Calculated properties

transition-state theory on ωB97M-V//r2SCAN+rVV10 predicts that the reaction PH3(g) + H* → PH2* + H2(g) (exchange with a surface group; the two bonds swap partners) at a surface Si atom on Si(001)-(2×1):H at an in-plane strain of +1.5% (periodic surface cell, 2.44 nm²) (remark: not checked against measurements) has a log10 of the rate of crossing the barrier in s⁻¹ (from the gas at 1 Torr, per free site, 400 °C) of -14.3, a log10 of the rate of crossing the barrier in s⁻¹ (from the gas at 1 Torr, per free site, 600 °C) of -10.3, a log10 of the rate of crossing the barrier in s⁻¹ (from the gas at 1 Torr, per free site, 800 °C) of -7.7, a log10 of the rate of crossing the barrier in s⁻¹ (from the gas at 1 Torr, per free site, 1000 °C) of -5.9, a log10 of the rate constant of crossing the barrier in s⁻¹ (from the adsorbed state, 400 °C) of -6.9 and a log10 of the rate constant of crossing the barrier in s⁻¹ (from the adsorbed state, 600 °C) of -2.5.
transition-state theory on r2SCAN+rVV10 gives the reaction O-H* + Si2H6 → O-SiH2(SiH3)* + H2 (first ligand exchange) on low-cristobalite SiO₂(101) carrying 4.9 single (Q³) SiOH groups per 100 Å² (slab area 1.63 nm² per cell) (remark: this method missed its lab check on barriers) a log10 of the rate of crossing the barrier in s⁻¹ (from the gas at 1 Torr, per free site, 100 °C) of -15.7, a log10 of the rate of crossing the barrier in s⁻¹ (from the gas at 1 Torr, per free site, 200 °C) of -12.1, a log10 of the rate of crossing the barrier in s⁻¹ (from the gas at 1 Torr, per free site, 300 °C) of -9.8, a log10 of the rate of crossing the barrier in s⁻¹ (from the gas at 1 Torr, per free site, 400 °C) of -8.1, a log10 of the rate constant of crossing the barrier in s⁻¹ (from the adsorbed state, 100 °C) of -9.6 and a log10 of the rate constant of crossing the barrier in s⁻¹ (from the adsorbed state, 200 °C) of -5.2.